At the DFT-r2SCAN level, Mg on Sc's site next to N on O's site in cubic Sc2O3 (Ia-3) (charge +2, C1 symmetry) shows a bond length N-O (at the defect) of 1.267 Å, a mean distance from Mg to 4 O neighbours (for the defect's Mg) of 2.010 Å and a net spin moment of 2 μB.

According to DFT-PBEsol, YTe2 (P4/nmm, no. 129) (r2SCAN-relaxed structure) (remark: without dispersion, so weakly bound layers or chains may lie too far apart) has a ballistic conductance per area (across the (001) plane) of 0.0244 ×10¹⁵ S/m², a ballistic conductance per area (across the (100) plane) of 0.392 ×10¹⁵ S/m², a ballistic conductance per area (across the (110) plane) of 0.324 ×10¹⁵ S/m², a ballistic conductance per area (across the (101) plane) of 0.351 ×10¹⁵ S/m² and a ballistic conductance per area (across the (111) plane) of 0.306 ×10¹⁵ S/m².

At the r²SCAN ΔSCF on r²SCAN+rVV10 geometries level, a Ru atom (in O3Ru; bonded to 3 O, and to 2 Si of the surface) of reacted RuO4 (split into O2Ru (on Si) and 2 × O (on Si)) on H-terminated Si(100)-(2×1) (one H per dimer atom) (surface concentration Γ = 0.85 nm⁻²) (remark: not checked against measurements; other products may be lower; less sure for a transition metal in a compound) shows an initial-state part of the Ru 3d5/2 shift (relative to Ru bonded to 4 O in gaseous RuO4) of -7.88 eV.

At the ωB97M-V//r²SCAN+rVV10 level, the reaction Zn* + F* + HCOOH(g) → Zn(HCOO)* + HF(g) at a top Zn atom (originally bonded to 5 F) on ZnF2(110) (periodic surface cell, 1.65 nm² in area) (remark: not checked against measurements) shows a reaction energy of the ligand's uptake of -0.62 eV.

At the r²SCAN-D4//ωB97X-D3(BJ) level, the gas-phase dissociative ionization e⁻ + CH2tBu → tBu + CH2⁺ + 2 e⁻ (parent molecule: neopentyl radical) (remark: not checked against measurements) shows a thermochemical threshold energy at 0 K of 14.32 eV.

According to DFT-r2SCAN, a Ga atom (bonded to 4 O; 2.81 Å from the defect) at an O vacancy holding one H (charge -1; as H on metal; the missing O was bonded to 2 Ga and 1 Zn; nearest metals Ga at 1.6 Å, Zn at 1.6 Å, Ga at 1.9 Å, Zn at 3.6 Å and Ga at 3.8 Å) in amorphous InGaZnO4 (remark: not checked against measurements; a learned potential made the glass; metals trap two of the electrons, and in HSE06 such forms are almost never as stable as charge +1; includes a lasting rearrangement of the glass; without the cell's charged background, about 0.2 eV higher per unit of positive charge; with the core hole its sign may differ) has an initial-state Ga 1s binding-energy shift (relative to its element's mean in the defect-free film) of -0.10 eV and an initial-state Ga 1s binding-energy shift (relative to the same atom without the defect) of -0.08 eV.

At the a collision-limit estimate on ωB97M-V//PBE0-D3(BJ) level, the gas-phase reaction MnCp(CO)2(NH3) → MnCp(CO)(NH3) + CO (remark: not checked against measurements; unsure, as CCSD(T) disagrees; a ground state's spin is unsure) shows a log10 of an upper bound on the high-pressure rate constant in s⁻¹ (200 °C) of 4.3, a log10 of an upper bound on the high-pressure rate constant in s⁻¹ (300 °C) of 6.9 and a log10 of an upper bound on the high-pressure rate constant in s⁻¹ (400 °C) of 8.8.

At the LC-ωPBE-D3(BJ)/SMD//B3LYP-D4 level, H3PO4 attack on a Si(NH2)3-N(CH3)SiH3 cluster representing SiCN with Si–N bond rupture in aqueous medium (associative pathway, 3 additional explicit waters, etchant concentration 1 mol/L) (remark: this method missed its lab check) shows a Gibbs energy of the third intermediate relative to the separated reactants (adduct, 25 °C) of -63.2 kJ/mol, a Gibbs energy of the fourth transition state relative to the separated reactants (Si-N breaks, 25 °C) of -36.7 kJ/mol and a Gibbs energy of the product complex relative to the separated reactants (25 °C) of -60.5 kJ/mol.

According to one-shot HSE06 on r²SCAN+rVV10 orbitals and geometries, a free-standing (001) film of 6 cation layers cut from brookite (Pbca) TiO2 (indexed on a 9.2 × 5.4 × 5.1 Å cell, with 2 NH3 taken up on each face per 50 Å² cell) (remark: not checked against measurements; these methods wrongly put other TiO2 phases below rutile) has an energy relative to the bulk rutile (P42/mnm) phase and free NH3 at 0 K of 76.6 meV per cation and an energy of the crystal that it was cut from relative to the bulk rutile (P42/mnm) phase of -42.7 meV per cation.

At the r²SCAN+rVV10 level, cyclohexene adsorbed on α-cristobalite SiO2(101) with 4.9 single silanols per nm² (molecularly adsorbed at 0.61 per nm²) shows a deformation energy of the surface of 0.08 eV, a deformation energy of the adsorbate of 0.00 eV, an interaction energy of the deformed adsorbate and surface of -0.69 eV and a nonlocal dispersion term of the adsorption energy of -0.29 eV.

According to r²SCAN+rVV10, t-phase Hf0.5Zr0.5O2 (space group P42/nmc) with 12.5 cation% Sc and 12.5 cation% Nb (zero stress, one Hf12Zr12Sc4Nb4O64 special quasirandom structure (SQS)) (remark: not checked against measurements) has a mean optical permittivity of 5.05.

According to r²SCAN-D4/SMD//B3LYP-D4, the aqueous cleavage of the Si-N bond of Si(OH)3-NHSiH3 (a cluster model of silicon nitride) by water (helped by acetic acid) (associative pathway, 3 additional explicit waters, etchant concentration 1 mol/L) (remark: this method missed its lab check) has a Gibbs energy of the reactant complex relative to the separated reactants (25 °C) of 5.3 kJ/mol, a Gibbs energy of the first transition state relative to the separated reactants (Si-O forms, 25 °C) of 40.6 kJ/mol, a Gibbs energy of the first intermediate relative to the separated reactants (adduct, 25 °C) of 18.7 kJ/mol, a Gibbs energy of the second intermediate relative to the separated reactants (adduct, 25 °C) of 16.1 kJ/mol, a Gibbs energy of the third transition state relative to the separated reactants (Si-N breaks, 25 °C) of 21.0 kJ/mol and a Gibbs energy of the product complex relative to the separated reactants (25 °C) of -35.4 kJ/mol.

According to vdW-DF2, SiH3(NMe2) adsorbed on bare Mo(110) (coverage 0.89 per nm², intact) (remark: the same calculation in r2SCAN+rVV10 missed its lab check; at best metastable, as a reacted form is lower in r2SCAN+rVV10) has an adsorption energy (negative if bound) of -1.75 eV.

At the CCSD(T)//ωB97X-D3(BJ) level, the vapor-phase conversion of MoBr4 and SiH3 into MoBr3 and SiH3Br by an abstraction mechanism (remark: the same calculation in ωB97M-V missed its lab check on transition metals' reaction enthalpies) shows a reaction enthalpy at 298 K of -110.5 kJ/mol.

At the HSE06-D3//r²SCAN+rVV10 level, SiCl4 on AlN(10-10) with OH on all top Al sites and H on all top N sites, one per site (molecularly adsorbed at 1.08 per nm²) (remark: not checked against measurements; the surface is metastable, as it has a lower form; at best metastable, as a reacted form is lower in r2SCAN+rVV10) shows an adsorption energy (negative if bound) of -0.75 eV.

According to ωB97M-V//r²SCAN+rVV10, the reaction Hf(MeCp)2Me2 → Hf(MeCp)2Me* + Me* (Hf(MeCp)2Me2 = dimethylbis(methylcyclopentadienyl)hafnium) on monoclinic ZrO2(-111), hydroxylated (4.5 bridging OH per nm²) (1.33 nm² of surface per supercell) (remark: not checked against measurements) has a reaction energy (from the separated reactants to the adsorbed products, with the surface annealed) of -1.51 eV.

According to r²SCAN ΔSCF on r²SCAN+rVV10 geometries, a Cl atom (bonded to Si) of intact adsorbed SiH2Cl2 on (2×2)-O_hcp/Ru(0001) at θ_O = 0.25 (surface concentration Γ = 0.99 nm⁻²) (remark: not checked against measurements; at best metastable, as a reacted form is lower; the hole is probably overscreened in this small cell; a charge-transfer final state, so the main line may lie higher) has a core-level Cl 2p3/2 binding-energy shift (relative to Cl bonded to Si in gaseous SiH2Cl2, after adding the adsorbate-free surface's work function) of -1.08 eV and a final-state (screening) part of the Cl 2p3/2 shift (relative to Cl bonded to Si in gaseous SiH2Cl2, after adding the adsorbate-free surface's work function) of -1.68 eV.

At the PBE0-D3(BJ)/SMD//B3LYP-D4 level, aqueous acid attack by H3O⁺ on cluster-modeled GeO2 (GeCl2(OH)-OGeH3) with hydrolytic Ge-O bond rupture (associative pathway, 3 additional explicit waters, etchant concentration 1 mol/L) (remark: this method missed its lab check; in ωB97M-V/SMD it lies below a neighboring minimum, so is no barrier from that side) shows a Gibbs energy of the second transition state relative to the separated reactants (H transfer, 25 °C) of 46.4 kJ/mol and a Gibbs energy of the third transition state relative to the separated reactants (H transfer, 25 °C) of 46.2 kJ/mol.

At the DFT-r2SCAN level, K_Si in α-silicon nitride (Wyckoff 6c, CN = 4 (N), d_avg = 1.74 Å) (remark: this charge state isn't settled) shows a Bader charge of the K atom (defect charge +1) of 0.77 e.

At the LC-ωPBE-D3(BJ)/SMD//B3LYP-D4 level, the aqueous cleavage of the Si-O bond of Si(OH)F2-OSiH3 (a cluster model of SiO2) by H2F3⁻ (3 further explicit waters, etchant at 1 mol/L, associative path) (remark: this method missed its lab check; in ωB97M-V/SMD it lies below a neighboring minimum, so is no barrier from that side) shows a Gibbs energy of the fourth transition state relative to the separated reactants (H transfer, 25 °C) of -16.4 kJ/mol.

At the RPBE//rev-vdW-DF2 level, the surface reaction CH2C(CH)OH_ads → CH2COH_ads + CH_ads over Ir(111) (remark: not checked against measurements) shows a reaction energy (each species adsorbed separately) of -0.52 eV.

According to harmonic transition-state theory on r²SCAN+rVV10//rev-vdW-DF2, the reaction cyclo[CH(SiCl2)CHCHCHCH]* → cyclo[CH(SiCl)CHCHCHCH]* + Cl* on Si-terminated ZrSi2(021) (axes c < a < b) (remark: the same calculation in rev-vdW-DF2 missed its lab check on barriers) has a log10 of the forward rate constant in s⁻¹ (200 °C) of 3.3, a log10 of the forward rate constant in s⁻¹ (300 °C) of 5.2, a log10 of the forward rate constant in s⁻¹ (400 °C) of 6.5 and a log10 of the backward rate constant in s⁻¹ (300 °C, per site at unit coverages) of -0.1.

According to DD-PBE0 on HSE06 geometries, H_i in 3C-silicon carbide (3C polytype, charge 0, spin 1/2, about Cs symmetry, nucleus: C with 4 Si at 1.87 to 1.89 Å, 4.42 Å from the atom with the most spin, mean of 3 alike) (remark: this charge is never the stable one; the cell is far too small for this state) has an isotropic ¹³C hyperfine coupling a of 30.6 MHz, an axial ¹³C hyperfine coupling b (A∥ = a + 2b) of 0.27 MHz and a net spin on the atom (in its Voronoi cell) of 0.007 electrons.

At the r²SCAN-D4//ωB97X-D3(BJ) level, gaseous HfCp2Cl2 (name: dichlorobis(cyclopentadienyl)hafnium) (remark: not checked against measurements) shows a vertical ionization energy of 8.19 eV, an adiabatic ionization energy of 7.99 eV, a vertical electron affinity of 0.25 eV, an adiabatic electron affinity of 0.65 eV and an anion vertical detachment energy of 0.97 eV.